First-principles data

Q: What does PET-OMat-S (machine-learned potential) give for the Pd₆GeSi₂(101̄0) surface (space group #189) (film 22.7 angstroms in thickness)?
A: The surface energy is 1.33 J/m².

Q: What does PET-OMat-S (machine-learned potential) give for the (110) surface of MgLiBi (space group F-43m) (9.2 Å film) (remark: doubtful: the cells may differ in a second way, such as a distortion that only some of them made, so their differences needn't come from the stated change)?
A: The surface energy is 0.01 J/m².

Task: estimate the DFT-PBE result for Zn(Ti) (next to 5 Al and 7 Ti) in Ti-Al compound TiAl (space group #47) (16.7% Zn-doped).
Answer: lattice constant a 3.040 Å, lattice constant b 3.832 Å, lattice constant c 8.544 Å, mean distance from the doped site to its 12 nearest neighbours 2.870 Å and change in volume per atom -1.175 %

Q: What does DFT-PBEsol give for AuAg3 (space group P63/mmc)?
A: The lattice constant a is 5.736 Å, the lattice constant c is 4.699 Å, the density is 12.91 g/cm³, the mean distance to the nearest neighbour is 2.866 Å and the shortest distance between two atoms is 2.866 Å.